DFT results

Formula  System  Method  Remark  Result
β-Si3N4(0001) surface with 6.0 OH and 6.0 NH groups per nm²  surface N atom (bonded to 2 H and 2 Si; donating an H bond to F, donating 2 H bonds to O; 1.3 Å below the adsorbate-free surface's top heavy atom) beside intact adsorbed MoF6, adsorbate coverage of 0.67 per nm²  r²SCAN ΔSCF on r²SCAN+rVV10 geometries  its lab check passed, but had no case like this; the surface is metastable, as it has a lower form; a bond of the surface opens  E_B(N 1s) (adsorbate-free surface E_vac = 0, calibrated to one experimental line) 405.71 eV; E_B(N 1s) − E_B(substrate N 1s) 2.89 eV; initial-state part of BE(N 1s) − BE(substrate N 1s) 2.20 eV; N 1s final-state shift vs. the substrate line 0.69 eV
OH-terminated amorphous HfO2 (6.7 OH nm⁻²)  N atom (in C6H19AlN3; bonded to 2 C and Al, and to Hf of the surface) of reacted Al(NMe2)3 (turned into C6H19AlN3 (with H from the slab, on Hf and O)), adsorbate coverage of 0.84 per nm²  PBEsol ΔSCF on r²SCAN+rVV10 geometries  its lab check passed, but had no case like this; one small patch, and a learned potential made the glass; other products may be lower  E_B(N 1s) (adsorbate-free surface E_vac = 0, calibrated to one experimental line) 403.70 eV
hydroxylated wurtzite ZnO(0001) (5.6 bridging OH/nm²)  N atom (in C3H10NOSn; bonded to 2 C and Sn, and to Zn of the surface) of the adsorbed product of the step O-SnMe(NMe2)2* + H2O → O-SnMe(NMe2)(OH)* + HNMe2 (earlier: SnMe(NMe2)3 binds at O-H and loses NMe2 as HNMe2), adsorbate coverage of 0.92 per nm²  r²SCAN ΔSCF on r²SCAN+rVV10 geometries  its lab check passed, but had no case like this; the slab has an unscreened polarization field; the slab's own field lowers the top's lines by roughly 0.2 eV against the substrate's; the product may have lower forms  E_B(N 1s) (adsorbate-free surface E_vac = 0, calibrated to one experimental line) 401.77 eV
pristine GaAs(110)  N atom (bonded to 2 C and Ta, and to Ga of the surface) of intact adsorbed Ta(NMe2)5, adsorbate coverage of 0.74 per nm²  PBEsol ΔSCF on r²SCAN+rVV10 geometries  its lab check passed, but had no case like this  E_B(N 1s) (adsorbate-free surface E_vac = 0, calibrated to one experimental line) 403.28 eV
hydroxyl-covered anatase TiO2(001) with a terminal OH density of 4.7 × 10¹⁴ cm⁻²  N atom (bonded to 2 C and Hf; one of 2 alike) of intact adsorbed HfCp(NMe2)3, adsorbate coverage of 0.78 per nm²  PBEsol ΔSCF on r²SCAN+rVV10 geometries  its lab check passed, but had no case like this; the real surface's full reconstruction is left out; at best metastable, as a reacted form is lower  E_B(N 1s) (adsorbate-free surface E_vac = 0, calibrated to one experimental line) 403.10 eV
Si(100)-(2×1), with one F on each dimer atom  N atom (in C2H6N; bonded to 2 C, and to Si of the surface) of reacted HfCp(NMe2)3 (split into C9H17FHfN2 (with F from the slab, with no bond to the surface) and C2H6N (on Si)), coverage 0.85 per nm²  r²SCAN ΔSCF on r²SCAN+rVV10 geometries  its lab check passed, but had no case like this; other products may be lower  E_B(N 1s) (adsorbate-free surface E_vac = 0, calibrated to one experimental line) 403.99 eV
W(110)-(2×1) with 0.5 ML of O in threefold hollow sites  N atom (in C6H14N; bonded to 2 C, and to 2 W of the surface) of the adsorbed product of the step SiH3(NiPr2) → SiH3* + NiPr2*, adsorbate coverage of 0.88 per nm²  RPBE ΔSCF on r²SCAN+rVV10 geometries  its lab check passed, but had no case like this; the product may have lower forms  N 1s binding energy (referenced to the Fermi level, calibrated to one measured line) 398.01 eV
p(2×2) asymmetric-dimer reconstruction of clean Ge(100)  N atom (bonded to H and 2 C, and to Ge of the surface) of intact adsorbed HNMe2, adsorbate coverage of 0.78 per nm²  HSE06 ΔSCF on r²SCAN+rVV10 geometries  -  E_B(N 1s) (adsorbate-free surface E_vac = 0, calibrated to one experimental line) 405.71 eV
bare Cu(111)  N atom (in CH3N; bonded to C, and to 3 Cu of the surface) of the adsorbed product of the step NMe2* → NMe* + CH3* (earlier: NMe2 is adsorbed alone), coverage 1.14 per nm²  r²SCAN ΔSCF on r²SCAN+rVV10 geometries  its lab check passed, but had no case like this; the product may have lower forms  N 1s binding energy (referenced to the Fermi level, calibrated to one measured line) 396.44 eV
hydroxylated α-quartz SiO2(0001) (9.7 geminal OH/nm²)  N atom (in C6H20AlN3; bonded to H, 2 C and Al; donating an H bond to O; N-C 1.48 to 1.49 Å, N-Al 1.98 Å) of reacted Al(NMe2)3 (turned into C6H20AlN3 (with H2 from the slab, on O)), adsorbate coverage of 0.70 per nm²  r²SCAN ΔSCF on r²SCAN+rVV10 geometries  its lab check passed, but had no case like this; other products may be lower  E_B(N 1s) (adsorbate-free surface E_vac = 0, calibrated to one experimental line) 407.11 eV
(2×2)-O/Ru(0001) (0.25 ML, hcp hollow)  N atom (bonded to 2 C and Si) of intact adsorbed SiH3(NEt2), adsorbate coverage of 0.99 per nm²  r²SCAN ΔSCF on r²SCAN+rVV10 geometries  its lab check passed, but had no case like this; at best metastable, as a reacted form is lower; the hole is probably overscreened in this small cell  N 1s binding energy (referenced to the Fermi level, calibrated to one measured line) 398.13 eV
Ir(111) with a quarter monolayer of O adsorbed at fcc hollows in a (2×2) pattern  N atom (in C3CoNO4; bonded to O and Co, and to Ir of the surface) of reacted Co(CO)3(NO) (split into C2CoNO3 (on Ir) and CO (on Ir and O)), adsorbate coverage of 0.98 per nm²  RPBE ΔSCF on r²SCAN+rVV10 geometries  its lab check passed, but had no case like this; other products may be lower  N 1s binding energy (referenced to the Fermi level, calibrated to one measured line) 400.01 eV
AlN(10-10), with one NH2 on each top Al and one H on each top N  surface N atom (bonded to 3 Al, and to Mg of the adsorbate; 1.7 Å below the adsorbate-free surface's top heavy atom) beside the adsorbed product of the step N-H* + MgCp2 → N-Mg(C5H5)* + CpH, coverage 1.08 per nm²  PBEsol ΔSCF on r²SCAN+rVV10 geometries  its lab check passed, but had no case like this; the product may have lower forms  E_B(N 1s) (adsorbate-free surface E_vac = 0, calibrated to one experimental line) 400.63 eV; E_B(N 1s) − E_B(substrate N 1s) -0.31 eV
nitrided 4H-SiC(11-20)/SiO2 stack  N atom (bonded to 1 C at 1.56 Å and 2 Si at 1.77 to 1.80 Å; bonded to the added C; 1.1 Å into the 4H-SiC from the interface) at C on Si's site (charge 0; 2.3 Å into the 4H-SiC from the interface) in a stack  PBEsol ΔSCF on HSE06 geometries  atoms' shifts narrowly missed their lab check; one small model of the interface  N 1s core-electron binding energy (CEBE) from the 4H-SiC VBM, with one-line calibration to experiment 397.21 eV
clean (-111) face of ZrO2 in the monoclinic phase  N atom (bonded to 2 C and Si, and to Zr of the surface; one of 2 alike) of intact adsorbed SiH(NMe2)3, adsorbate coverage of 0.75 per nm²  r²SCAN ΔSCF on r²SCAN+rVV10 geometries  its lab check passed, but had no case like this  E_B(N 1s) (adsorbate-free surface E_vac = 0, calibrated to one experimental line) 402.93 eV
pristine InP(110)  N atom (bonded to 2 C and Si) of intact adsorbed SiMe2(NMe2)2, adsorbate coverage of 0.68 per nm²  HSE06 ΔSCF on r²SCAN+rVV10 geometries  its lab check passed, but had no case like this  E_B(N 1s) (adsorbate-free surface E_vac = 0, calibrated to one experimental line) 403.72 eV